Relaxed structures from a DFT study of SiH3(NiPr2) adsorbed on bare rutile TiO2(110)

They can include metastable forms and reference structures, such as a clean host or a free molecule. Learned potentials proposed many of the starting structures, and made any amorphous part.

A slab (C6H29NO78SiTi36), relaxed in r2SCAN+rVV10 with the first 54 atoms held:
151
Lattice="10.9719 0 0 3.3121 10.4601 0 0 0 31" pbc="T T F"
H 0.693 0.504 5
H 3.074 2.247 5
H 5.455 3.991 5
H 7.835 5.734 5
H 10.216 7.477 5
H 12.597 9.221 5
H 6.201 1.511 5.433
O 2.484 1.582 5.391
O 4.865 3.325 5.391
H 8.581 3.255 5.433
H 10.962 4.998 5.433
O 7.245 5.068 5.391
H 2.371 6.741 5.433
O 9.626 6.812 5.391
H 4.751 8.485 5.433
O 12.007 8.555 5.391
H 7.132 10.228 5.433
O 3.415 10.299 5.391
O 6.676 0.872 6.001
O 9.057 2.615 6.001
O 11.438 4.358 6.001
O 2.846 6.102 6.001
O 5.227 7.845 6.001
O 7.608 9.588 6.001
Ti 0 0 7.27
Ti 5.486 0 7.27
O 9.032 0.152 7.27
O 4.321 1.591 7.27
Ti 2.381 1.743 7.27
Ti 7.867 1.743 7.27
O 11.413 1.895 7.27
O 6.701 3.335 7.27
Ti 4.761 3.487 7.27
Ti 10.247 3.487 7.27
O 2.821 3.639 7.27
O 9.082 5.078 7.27
Ti 1.656 5.23 7.27
Ti 7.142 5.23 7.27
O 5.202 5.382 7.27
O 11.463 6.821 7.27
Ti 4.037 6.973 7.27
Ti 9.523 6.973 7.27
O 7.583 7.125 7.27
O 2.871 8.565 7.27
Ti 6.417 8.717 7.27
Ti 11.903 8.717 7.27
O 9.963 8.869 7.27
O 5.252 10.308 7.27
O 6.676 0.872 8.538
O 9.057 2.615 8.538
O 11.438 4.358 8.538
O 2.846 6.102 8.538
O 5.227 7.845 8.538
O 7.608 9.588 8.538
O 2.396 1.723 9.31
O 4.782 3.471 9.303
O 7.165 5.217 9.306
O 9.543 6.958 9.303
O 11.932 8.707 9.305
O 3.337 10.448 9.311
Ti 1.223 0.824 10.499
Ti 3.599 2.571 10.458
O 2.433 4.177 10.548
Ti 5.991 4.316 10.461
O 4.815 5.919 10.546
Ti 8.375 6.065 10.467
O 7.197 7.664 10.546
Ti 10.762 7.814 10.45
O 9.577 9.409 10.544
Ti 13.15 9.561 10.486
O 8.643 0.693 10.552
O 4.741 1.026 10.565
O 11.025 2.437 10.555
O 7.122 2.771 10.562
O 9.502 4.515 10.562
O 11.884 6.258 10.56
O 3.294 8 10.568
O 5.674 9.742 10.573
Ti 6.708 0.837 10.684
Ti 9.091 2.579 10.684
Ti 11.469 4.325 10.681
Ti 2.878 6.068 10.681
Ti 5.262 7.806 10.682
Ti 7.642 9.554 10.683
O 2.4 1.744 11.847
O 4.783 3.479 11.835
O 7.158 5.223 11.844
O 9.538 6.968 11.842
O 11.907 8.71 11.833
O 3.323 10.452 11.855
O 6.7 0.851 12.531
O 9.08 2.596 12.531
O 11.455 4.343 12.528
O 2.87 6.075 12.526
O 5.261 7.807 12.528
O 7.644 9.559 12.529
Ti 2.402 1.737 13.648
Ti 4.784 3.472 13.625
Ti 7.163 5.214 13.637
Ti 9.54 6.964 13.634
Ti 11.921 8.7 13.624
Ti 3.336 10.439 13.703
O 4.322 1.623 13.949
O 2.882 3.6 13.933
O 2.846 8.559 13.905
O 5.264 10.331 13.902
O 9.067 0.085 13.96
Ti 7.889 1.728 14.012
O 11.469 1.844 13.96
O 6.7 3.361 13.958
Ti 10.268 3.478 14.005
O 9.075 5.103 13.964
Ti 1.676 5.222 14.004
O 5.258 5.327 13.974
O 11.448 6.842 13.957
Ti 4.059 6.954 14.007
O 7.631 7.068 13.977
Ti 6.44 8.699 14.002
O 10.007 8.809 13.974
Ti 8.821 10.447 14.012
O 6.697 0.86 15.081
O 9.088 2.596 15.078
O 11.47 4.332 15.08
O 2.866 6.085 15.079
O 5.23 7.854 15.075
O 7.616 9.585 15.078
H 3.446 10.248 15.716
H 2.487 1.199 16.057
H 2.655 2.974 16.343
C 2.508 1.999 16.811
H 11.379 2.307 16.917
H 9.371 0.674 17.061
Si 13.927 10.344 17.15
H 6.398 9.674 17.327
H 3.378 1.785 17.436
C 1.203 1.996 17.606
H 13.68 8.944 17.56
H 5.184 8.513 17.86
N 0.843 0.647 18.078
C 5.87 9.292 18.201
H 1.439 4.013 18.331
C 1.237 3.019 18.735
H 6.603 8.821 18.861
C 5.116 10.396 18.941
H 2.532 0.684 19.268
H 11.25 3.042 19.254
H 2.018 2.787 19.463
H 3.673 9.103 19.908
C 4.418 9.854 20.183
H 0.599 0.194 20.723
H 5.136 9.376 20.852

A slab (C6H29NO78SiTi36), relaxed in r2SCAN+rVV10 with the first 54 atoms held:
151
Lattice="10.9719 0 0 3.3121 10.4601 0 0 0 31" pbc="T T F"
H 0.693 0.504 5
H 3.074 2.247 5
H 5.455 3.991 5
H 7.835 5.734 5
H 10.216 7.477 5
H 12.597 9.221 5
H 6.201 1.511 5.433
O 2.484 1.582 5.391
O 4.865 3.325 5.391
H 8.581 3.255 5.433
H 10.962 4.998 5.433
O 7.245 5.068 5.391
H 2.371 6.741 5.433
O 9.626 6.812 5.391
H 4.751 8.485 5.433
O 12.007 8.555 5.391
H 7.132 10.228 5.433
O 3.415 10.299 5.391
O 6.676 0.872 6.001
O 9.057 2.615 6.001
O 11.438 4.358 6.001
O 2.846 6.102 6.001
O 5.227 7.845 6.001
O 7.608 9.588 6.001
Ti 0 0 7.27
Ti 5.486 0 7.27
O 9.032 0.152 7.27
O 4.321 1.591 7.27
Ti 2.381 1.743 7.27
Ti 7.867 1.743 7.27
O 11.413 1.895 7.27
O 6.701 3.335 7.27
Ti 4.761 3.487 7.27
Ti 10.247 3.487 7.27
O 2.821 3.639 7.27
O 9.082 5.078 7.27
Ti 1.656 5.23 7.27
Ti 7.142 5.23 7.27
O 5.202 5.382 7.27
O 11.463 6.821 7.27
Ti 4.037 6.973 7.27
Ti 9.523 6.973 7.27
O 7.583 7.125 7.27
O 2.871 8.565 7.27
Ti 6.417 8.717 7.27
Ti 11.903 8.717 7.27
O 9.963 8.869 7.27
O 5.252 10.308 7.27
O 6.676 0.872 8.538
O 9.057 2.615 8.538
O 11.438 4.358 8.538
O 2.846 6.102 8.538
O 5.227 7.845 8.538
O 7.608 9.588 8.538
O 2.411 1.735 9.31
O 4.781 3.471 9.312
O 7.158 5.21 9.307
O 9.545 6.959 9.304
O 11.925 8.702 9.306
O 3.336 10.447 9.303
O 8.646 0.692 10.545
Ti 1.241 0.844 10.458
O 11.026 2.437 10.548
Ti 3.623 2.586 10.499
Ti 5.978 4.309 10.489
O 4.814 5.924 10.55
Ti 8.362 6.059 10.453
O 7.194 7.664 10.543
Ti 10.751 7.806 10.466
O 9.577 9.407 10.545
Ti 13.138 9.553 10.462
O 4.742 1.026 10.572
O 7.124 2.77 10.57
O 2.431 4.18 10.556
O 9.501 4.514 10.562
O 11.882 6.259 10.563
O 3.292 8.003 10.562
O 5.673 9.745 10.564
Ti 6.711 0.835 10.68
Ti 9.09 2.583 10.685
Ti 11.468 4.326 10.682
Ti 2.879 6.068 10.681
Ti 5.259 7.812 10.681
Ti 7.639 9.555 10.679
O 2.386 1.735 11.847
O 7.16 5.234 11.839
O 9.536 6.967 11.842
O 11.918 8.711 11.843
O 3.323 10.453 11.837
O 4.779 3.484 11.856
O 6.711 0.837 12.526
O 9.088 2.589 12.531
O 11.453 4.343 12.53
O 2.87 6.087 12.526
O 5.252 7.821 12.529
O 7.636 9.552 12.525
Ti 2.401 1.725 13.647
Ti 7.166 5.214 13.631
Ti 9.54 6.961 13.633
Ti 11.924 8.703 13.636
Ti 3.331 10.449 13.628
Ti 4.783 3.473 13.705
O 4.305 1.595 13.902
O 6.721 3.364 13.912
O 2.864 3.585 13.941
O 5.236 10.323 13.939
O 9.078 0.093 13.977
Ti 7.891 1.728 14.009
O 11.452 1.835 13.959
Ti 10.27 3.471 14.014
O 9.079 5.105 13.961
Ti 1.672 5.22 14
O 5.265 5.335 13.974
O 11.453 6.847 13.959
Ti 4.057 6.965 14.006
O 7.638 7.074 13.975
O 2.861 8.589 13.957
Ti 6.439 8.697 14.008
O 10.015 8.814 13.976
Ti 8.82 10.443 13.993
O 6.675 0.878 15.074
O 9.075 2.602 15.082
O 11.469 4.336 15.081
O 2.862 6.092 15.068
O 5.245 7.835 15.079
O 7.622 9.588 15.073
H 4.88 3.259 15.722
H 2.184 2.512 16.17
H 2.931 0.874 16.332
H 1.254 1.18 16.841
C 2.259 1.606 16.788
H 3.701 4.803 17.074
H 5.434 0.204 17.18
Si 4.684 3.709 17.162
H 6.036 4.155 17.567
C 5.208 0.168 18.245
C 2.759 1.993 18.183
N 4.163 2.44 18.164
H 1.802 3.94 18.226
H 7.577 10.092 18.376
H 6.124 2.041 18.666
H 9.298 10.046 18.743
H 2.731 1.09 18.797
C 5.149 1.572 18.838
C 1.84 3.028 18.824
H 11.794 2.64 18.896
H 2.19 3.284 19.824
C 4.911 1.546 20.346
H 3.95 1.087 20.588
H 5.687 0.96 20.84
H 4.921 2.556 20.757

A slab (C6H29NO78SiTi36), relaxed in r2SCAN+rVV10 with the first 54 atoms held:
151
Lattice="10.9719 0 0 3.3121 10.4601 0 0 0 31" pbc="T T F"
H 0.693 0.504 5
H 3.074 2.247 5
H 5.455 3.991 5
H 7.835 5.734 5
H 10.216 7.477 5
H 12.597 9.221 5
H 6.201 1.511 5.433
O 2.484 1.582 5.391
O 4.865 3.325 5.391
H 8.581 3.255 5.433
H 10.962 4.998 5.433
O 7.245 5.068 5.391
H 2.371 6.741 5.433
O 9.626 6.812 5.391
H 4.751 8.485 5.433
O 12.007 8.555 5.391
H 7.132 10.228 5.433
O 3.415 10.299 5.391
O 6.676 0.872 6.001
O 9.057 2.615 6.001
O 11.438 4.358 6.001
O 2.846 6.102 6.001
O 5.227 7.845 6.001
O 7.608 9.588 6.001
Ti 0 0 7.27
Ti 5.486 0 7.27
O 9.032 0.152 7.27
O 4.321 1.591 7.27
Ti 2.381 1.743 7.27
Ti 7.867 1.743 7.27
O 11.413 1.895 7.27
O 6.701 3.335 7.27
Ti 4.761 3.487 7.27
Ti 10.247 3.487 7.27
O 2.821 3.639 7.27
O 9.082 5.078 7.27
Ti 1.656 5.23 7.27
Ti 7.142 5.23 7.27
O 5.202 5.382 7.27
O 11.463 6.821 7.27
Ti 4.037 6.973 7.27
Ti 9.523 6.973 7.27
O 7.583 7.125 7.27
O 2.871 8.565 7.27
Ti 6.417 8.717 7.27
Ti 11.903 8.717 7.27
O 9.963 8.869 7.27
O 5.252 10.308 7.27
O 6.676 0.872 8.538
O 9.057 2.615 8.538
O 11.438 4.358 8.538
O 2.846 6.102 8.538
O 5.227 7.845 8.538
O 7.608 9.588 8.538
O 2.407 1.735 9.31
O 4.779 3.472 9.309
O 7.157 5.215 9.305
O 9.544 6.963 9.304
O 11.923 8.705 9.307
O 3.334 10.449 9.305
O 8.644 0.694 10.549
Ti 1.237 0.847 10.461
O 11.023 2.438 10.549
Ti 3.618 2.587 10.495
Ti 5.975 4.315 10.482
Ti 8.361 6.064 10.453
O 7.192 7.666 10.548
Ti 10.749 7.811 10.468
Ti 13.134 9.558 10.463
O 4.74 1.027 10.572
O 7.122 2.772 10.566
O 2.432 4.183 10.557
O 9.5 4.517 10.559
O 4.812 5.926 10.555
O 11.881 6.262 10.56
O 3.29 8.005 10.561
O 9.575 9.41 10.55
O 5.672 9.747 10.565
Ti 6.707 0.84 10.684
Ti 9.086 2.587 10.682
Ti 11.466 4.329 10.68
Ti 2.876 6.074 10.682
Ti 5.256 7.817 10.686
Ti 7.637 9.557 10.684
O 2.383 1.736 11.845
O 4.78 3.483 11.848
O 7.162 5.231 11.836
O 9.537 6.968 11.843
O 11.918 8.711 11.846
O 3.323 10.452 11.841
O 6.709 0.846 12.53
O 9.08 2.597 12.53
O 11.451 4.347 12.525
O 2.86 6.097 12.53
O 5.245 7.831 12.533
O 7.632 9.555 12.53
Ti 2.394 1.736 13.648
Ti 7.161 5.226 13.626
Ti 9.54 6.964 13.635
Ti 11.921 8.707 13.639
Ti 3.329 10.451 13.633
Ti 4.783 3.476 13.69
O 4.306 1.601 13.893
O 6.714 3.374 13.933
O 2.859 3.586 13.929
O 5.26 5.345 13.939
O 5.232 10.328 13.948
O 9.075 0.098 13.977
Ti 7.886 1.731 14.013
O 11.447 1.838 13.958
Ti 10.259 3.476 14.005
O 9.076 5.111 13.959
Ti 1.674 5.221 13.998
O 11.453 6.851 13.967
Ti 4.054 6.965 14.014
O 7.636 7.079 13.975
O 2.856 8.59 13.969
Ti 6.434 8.708 14.015
O 10.012 8.818 13.976
Ti 8.817 10.446 14.003
O 6.673 0.882 15.079
O 9.073 2.607 15.08
O 11.46 4.342 15.071
O 2.874 6.068 15.082
O 5.243 7.834 15.084
O 7.615 9.596 15.081
H 4.766 3.301 15.694
H 3.027 1.54 16.046
H 1.605 2.542 16.507
C 2.276 1.742 16.823
H 1.705 0.82 16.957
Si 5.021 3.752 17.113
H 5.296 5.203 17.081
H 12.372 4.851 17.24
H 6.236 2.977 17.459
H 4.795 0.934 17.641
N 3.634 3.447 18.044
C 3.025 2.108 18.112
C 12.455 4.703 18.316
C 4.056 1.034 18.442
H 3.569 0.063 18.545
H 3.461 5.462 18.451
H 11.855 3.832 18.591
C 2.937 4.546 18.743
H 12.018 5.568 18.818
H 2.293 2.138 18.924
H 4.581 1.269 19.369
C 3.067 4.398 20.258
H 2.567 3.493 20.612
H 4.115 4.346 20.555
H 2.603 5.247 20.764

A slab (C6H29NO78SiTi36), relaxed in r2SCAN+rVV10 with the first 54 atoms held:
151
Lattice="10.9719 0 0 3.3121 10.4601 0 0 0 31" pbc="T T F"
H 0.693 0.504 5
H 3.074 2.247 5
H 5.455 3.991 5
H 7.835 5.734 5
H 10.216 7.477 5
H 12.597 9.221 5
H 6.201 1.511 5.433
O 2.484 1.582 5.391
O 4.865 3.325 5.391
H 8.581 3.255 5.433
H 10.962 4.998 5.433
O 7.245 5.068 5.391
H 2.371 6.741 5.433
O 9.626 6.812 5.391
H 4.751 8.485 5.433
O 12.007 8.555 5.391
H 7.132 10.228 5.433
O 3.415 10.299 5.391
O 6.676 0.872 6.001
O 9.057 2.615 6.001
O 11.438 4.358 6.001
O 2.846 6.102 6.001
O 5.227 7.845 6.001
O 7.608 9.588 6.001
Ti 0 0 7.27
Ti 5.486 0 7.27
O 9.032 0.152 7.27
O 4.321 1.591 7.27
Ti 2.381 1.743 7.27
Ti 7.867 1.743 7.27
O 11.413 1.895 7.27
O 6.701 3.335 7.27
Ti 4.761 3.487 7.27
Ti 10.247 3.487 7.27
O 2.821 3.639 7.27
O 9.082 5.078 7.27
Ti 1.656 5.23 7.27
Ti 7.142 5.23 7.27
O 5.202 5.382 7.27
O 11.463 6.821 7.27
Ti 4.037 6.973 7.27
Ti 9.523 6.973 7.27
O 7.583 7.125 7.27
O 2.871 8.565 7.27
Ti 6.417 8.717 7.27
Ti 11.903 8.717 7.27
O 9.963 8.869 7.27
O 5.252 10.308 7.27
O 6.676 0.872 8.538
O 9.057 2.615 8.538
O 11.438 4.358 8.538
O 2.846 6.102 8.538
O 5.227 7.845 8.538
O 7.608 9.588 8.538
O 2.395 1.729 9.312
O 4.776 3.473 9.306
O 7.161 5.219 9.305
O 9.542 6.962 9.305
O 11.927 8.709 9.306
O 3.337 10.453 9.312
Ti 1.222 0.844 10.499
Ti 3.592 2.575 10.475
Ti 5.976 4.327 10.458
O 4.811 5.921 10.545
Ti 8.367 6.071 10.465
O 7.194 7.666 10.545
Ti 10.753 7.823 10.458
O 9.577 9.412 10.546
Ti 13.142 9.568 10.474
O 8.64 0.696 10.553
O 4.739 1.029 10.563
O 11.021 2.44 10.559
O 7.117 2.773 10.559
O 2.43 4.183 10.553
O 9.498 4.519 10.559
O 11.882 6.263 10.559
O 3.291 8.004 10.563
O 5.672 9.746 10.572
Ti 6.703 0.847 10.684
Ti 9.081 2.589 10.681
Ti 11.465 4.335 10.681
Ti 2.871 6.075 10.684
Ti 5.255 7.817 10.677
Ti 7.636 9.56 10.676
O 4.778 3.485 11.843
O 7.154 5.224 11.843
O 9.537 6.969 11.843
O 11.913 8.709 11.842
O 3.315 10.452 11.85
O 2.4 1.748 11.851
O 6.693 0.855 12.532
O 9.063 2.609 12.526
O 11.451 4.358 12.526
O 2.867 6.088 12.533
O 5.252 7.806 12.523
O 7.646 9.561 12.522
Ti 4.775 3.478 13.635
Ti 7.156 5.217 13.635
Ti 9.542 6.965 13.634
Ti 11.919 8.708 13.634
Ti 2.399 1.73 13.675
Ti 3.33 10.445 13.676
O 11.451 1.855 13.914
O 5.252 10.321 13.864
O 9.065 0.095 13.957
O 4.319 1.625 13.953
Ti 7.882 1.732 14.012
O 6.691 3.365 13.964
Ti 10.256 3.487 13.994
O 2.876 3.598 13.958
O 9.068 5.108 13.965
Ti 1.674 5.221 14.012
O 5.253 5.333 13.978
O 11.447 6.848 13.964
Ti 4.054 6.96 14.012
O 7.631 7.071 13.971
O 2.851 8.584 13.953
Ti 6.442 8.696 13.979
O 10.006 8.814 13.975
Ti 8.817 10.449 14.01
O 6.69 0.861 15.082
O 9.083 2.598 15.072
O 11.457 4.336 15.072
O 2.863 6.093 15.082
O 5.241 7.857 15.069
O 7.605 9.588 15.069
H 0.251 0.122 15.865
H 2.178 1.545 15.878
Si 0.998 1.119 16.727
H 5.845 9.533 16.834
H 11.107 2.276 17.007
C 5.753 9.653 17.919
H 4.28 0.331 17.996
H 4.158 8.193 18.005
N 1.557 0.357 18.126
H 5.775 7.516 18.196
H 7.803 9.054 18.222
C 5.138 8.364 18.452
C 7.157 9.902 18.456
H 10.14 1.321 19.163
H 1.247 2.902 19.201
C 1.233 0.754 19.504
H 5.03 8.389 19.539
H 7.156 10.033 19.541
H 2.82 2.223 19.636
H 13.675 10.075 19.575
C 10.71 0.627 19.787
C 1.747 2.156 19.822
H 1.759 0.05 20.154
H 10.489 0.86 20.83
H 1.558 2.411 20.866

A slab (C6H29NO78SiTi36), relaxed in r2SCAN+rVV10 with the first 54 atoms held:
151
Lattice="10.9719 0 0 3.3121 10.4601 0 0 0 31" pbc="T T F"
H 0.693 0.504 5
H 3.074 2.247 5
H 5.455 3.991 5
H 7.835 5.734 5
H 10.216 7.477 5
H 12.597 9.221 5
H 6.201 1.511 5.433
O 2.484 1.582 5.391
O 4.865 3.325 5.391
H 8.581 3.255 5.433
H 10.962 4.998 5.433
O 7.245 5.068 5.391
H 2.371 6.741 5.433
O 9.626 6.812 5.391
H 4.751 8.485 5.433
O 12.007 8.555 5.391
H 7.132 10.228 5.433
O 3.415 10.299 5.391
O 6.676 0.872 6.001
O 9.057 2.615 6.001
O 11.438 4.358 6.001
O 2.846 6.102 6.001
O 5.227 7.845 6.001
O 7.608 9.588 6.001
Ti 0 0 7.27
Ti 5.486 0 7.27
O 9.032 0.152 7.27
O 4.321 1.591 7.27
Ti 2.381 1.743 7.27
Ti 7.867 1.743 7.27
O 11.413 1.895 7.27
O 6.701 3.335 7.27
Ti 4.761 3.487 7.27
Ti 10.247 3.487 7.27
O 2.821 3.639 7.27
O 9.082 5.078 7.27
Ti 1.656 5.23 7.27
Ti 7.142 5.23 7.27
O 5.202 5.382 7.27
O 11.463 6.821 7.27
Ti 4.037 6.973 7.27
Ti 9.523 6.973 7.27
O 7.583 7.125 7.27
O 2.871 8.565 7.27
Ti 6.417 8.717 7.27
Ti 11.903 8.717 7.27
O 9.963 8.869 7.27
O 5.252 10.308 7.27
O 6.676 0.872 8.538
O 9.057 2.615 8.538
O 11.438 4.358 8.538
O 2.846 6.102 8.538
O 5.227 7.845 8.538
O 7.608 9.588 8.538
O 2.4 1.731 9.31
O 4.778 3.478 9.31
O 7.16 5.22 9.309
O 9.543 6.96 9.31
O 11.925 8.7 9.31
O 3.335 10.446 9.309
O 8.639 0.699 10.547
Ti 1.208 0.864 10.47
Ti 3.583 2.613 10.467
Ti 9.076 2.612 10.524
Ti 5.966 4.355 10.466
Ti 8.348 6.097 10.469
Ti 10.732 7.833 10.468
Ti 13.112 9.579 10.465
Ti 6.685 0.861 10.614
O 4.746 1.027 10.562
O 11.011 2.438 10.555
O 7.123 2.769 10.557
O 2.422 4.184 10.569
O 9.496 4.505 10.563
O 4.809 5.932 10.569
O 11.882 6.251 10.579
O 7.195 7.68 10.559
O 3.296 7.998 10.58
O 9.571 9.418 10.555
Ti 7.613 9.576 10.557
O 5.681 9.745 10.568
Ti 11.451 4.352 10.681
Ti 2.859 6.093 10.658
Ti 5.236 7.834 10.68
O 2.396 1.735 11.858
O 4.774 3.482 11.855
O 7.153 5.229 11.856
O 9.537 6.961 11.858
O 11.919 8.708 11.854
O 3.33 10.449 11.856
O 9.068 2.603 12.534
O 7.625 9.589 12.55
O 6.697 0.869 12.569
O 11.436 4.342 12.574
O 2.859 6.086 12.573
O 5.25 7.838 12.576
Ti 2.39 1.738 13.642
Ti 4.779 3.471 13.638
Ti 7.152 5.234 13.639
Ti 9.537 6.96 13.643
Ti 11.911 8.708 13.636
Ti 3.331 10.448 13.639
Ti 7.958 1.803 13.732
Ti 8.688 10.378 13.841
O 9.057 0.122 13.963
O 4.329 1.611 13.982
O 11.457 1.856 13.979
O 6.702 3.338 13.956
Ti 10.307 3.519 14.033
O 2.868 3.585 14
O 9.064 5.101 14
Ti 1.693 5.235 14.014
O 5.25 5.322 14.016
O 11.443 6.854 14.001
Ti 4.036 6.952 14.016
O 7.62 7.079 13.994
O 2.848 8.6 14.006
Ti 6.386 8.676 14.04
O 9.992 8.836 13.967
O 5.237 10.337 14.004
O 9.06 2.572 15.077
O 11.459 4.345 15.129
O 2.857 6.093 15.115
O 5.225 7.831 15.128
O 7.643 9.582 15.082
O 6.724 0.829 15.218
H 10.996 1.212 16.335
H 6.999 3.339 16.311
H 11.376 9.358 16.332
H 13.732 9.978 16.329
H 8.823 1.808 16.414
Si 7.252 0.119 16.546
C 10.747 0.352 16.958
N 8.463 1.304 17.301
H 5.839 2.45 17.309
C 6.717 3.101 17.335
H 0.679 0.022 17.471
H 9.533 10.329 17.573
H 6.432 4.022 17.845
C 9.68 0.702 17.984
C 7.87 2.464 18.094
H 8.692 3.187 18.143
H 12.469 9.073 18.248
H 10.065 1.51 18.614
C 12.661 9.957 18.856
H 6.689 1.305 19.496
C 7.456 2.081 19.504
H 13.524 9.733 19.485
H 11.806 10.123 19.508
H 7.029 2.963 19.982
H 8.292 1.748 20.117

A slab (C6H29NO78SiTi36, net moment 1 μB), relaxed in r2SCAN+rVV10 with the first 54 atoms held:
151
Lattice="10.9719 0 0 3.3121 10.4601 0 0 0 31" pbc="T T F"
H 0.693 0.504 5
H 3.074 2.247 5
H 5.455 3.991 5
H 7.835 5.734 5
H 10.216 7.477 5
H 12.597 9.221 5
H 6.201 1.511 5.433
O 2.484 1.582 5.391
O 4.865 3.325 5.391
H 8.581 3.255 5.433
H 10.962 4.998 5.433
O 7.245 5.068 5.391
H 2.371 6.741 5.433
O 9.626 6.812 5.391
H 4.751 8.485 5.433
O 12.007 8.555 5.391
H 7.132 10.228 5.433
O 3.415 10.299 5.391
O 6.676 0.872 6.001
O 9.057 2.615 6.001
O 11.438 4.358 6.001
O 2.846 6.102 6.001
O 5.227 7.845 6.001
O 7.608 9.588 6.001
Ti 0 0 7.27
Ti 5.486 0 7.27
O 9.032 0.152 7.27
O 4.321 1.591 7.27
Ti 2.381 1.743 7.27
Ti 7.867 1.743 7.27
O 11.413 1.895 7.27
O 6.701 3.335 7.27
Ti 4.761 3.487 7.27
Ti 10.247 3.487 7.27
O 2.821 3.639 7.27
O 9.082 5.078 7.27
Ti 1.656 5.23 7.27
Ti 7.142 5.23 7.27
O 5.202 5.382 7.27
O 11.463 6.821 7.27
Ti 4.037 6.973 7.27
Ti 9.523 6.973 7.27
O 7.583 7.125 7.27
O 2.871 8.565 7.27
Ti 6.417 8.717 7.27
Ti 11.903 8.717 7.27
O 9.963 8.869 7.27
O 5.252 10.308 7.27
O 6.676 0.872 8.538
O 9.057 2.615 8.538
O 11.438 4.358 8.538
O 2.846 6.102 8.538
O 5.227 7.845 8.538
O 7.608 9.588 8.538
O 2.398 1.733 9.311
O 4.776 3.48 9.311
O 7.159 5.223 9.31
O 9.541 6.962 9.311
O 11.923 8.702 9.31
O 3.334 10.448 9.31
O 8.641 0.697 10.548
Ti 1.208 0.864 10.47
Ti 3.582 2.616 10.467
Ti 9.075 2.612 10.52
Ti 5.966 4.355 10.466
Ti 8.347 6.098 10.469
Ti 10.733 7.831 10.467
Ti 13.113 9.579 10.465
Ti 6.685 0.862 10.613
O 4.742 1.032 10.56
O 11.012 2.436 10.555
O 7.12 2.775 10.556
O 2.425 4.182 10.569
O 9.493 4.51 10.561
O 4.81 5.93 10.568
O 11.879 6.257 10.576
O 7.197 7.678 10.56
O 3.292 8.003 10.577
O 9.572 9.416 10.555
Ti 7.615 9.578 10.553
O 5.678 9.75 10.567
Ti 11.45 4.352 10.68
Ti 2.86 6.094 10.657
Ti 5.237 7.836 10.68
O 2.396 1.736 11.854
O 4.774 3.482 11.853
O 7.153 5.229 11.853
O 9.537 6.961 11.855
O 11.918 8.709 11.851
O 3.331 10.45 11.853
O 9.064 2.606 12.53
O 7.625 9.592 12.546
O 6.696 0.873 12.562
O 11.435 4.345 12.569
O 2.858 6.088 12.567
O 5.249 7.841 12.571
Ti 2.39 1.738 13.641
Ti 4.777 3.473 13.638
Ti 7.154 5.236 13.639
Ti 9.535 6.961 13.642
Ti 11.91 8.709 13.635
Ti 3.332 10.453 13.638
Ti 7.957 1.806 13.731
Ti 8.688 10.38 13.84
O 9.055 0.124 13.958
O 4.331 1.613 13.982
O 11.455 1.861 13.975
O 6.701 3.338 13.959
Ti 10.306 3.52 14.032
O 2.869 3.589 13.998
O 9.065 5.101 14
Ti 1.692 5.236 14.012
O 5.248 5.324 14.013
O 11.445 6.856 14
Ti 4.036 6.955 14.014
O 7.617 7.082 13.992
O 2.846 8.601 14.003
Ti 6.386 8.678 14.039
O 9.991 8.841 13.964
O 5.237 10.336 14.004
O 9.062 2.571 15.075
O 11.459 4.348 15.126
O 2.856 6.096 15.112
O 5.223 7.833 15.125
O 7.643 9.584 15.08
O 6.728 0.827 15.217
H 11.015 1.194 16.313
H 7.031 3.331 16.332
H 11.388 9.344 16.305
H 13.753 9.957 16.292
H 8.844 1.789 16.407
Si 7.267 0.105 16.533
C 10.77 0.326 16.927
N 8.489 1.277 17.291
H 5.873 2.438 17.328
C 6.754 3.083 17.355
H 4.018 10.451 17.431
H 9.556 10.307 17.566
H 6.477 4 17.878
C 9.708 0.664 17.962
C 7.907 2.432 18.1
H 8.734 3.149 18.152
H 12.499 9.031 18.201
H 10.097 1.463 18.601
C 12.69 9.908 18.82
H 13.554 9.678 19.445
H 6.731 1.263 19.497
C 7.502 2.036 19.509
H 11.835 10.067 19.474
H 7.081 2.915 19.999
H 8.341 1.693 20.112
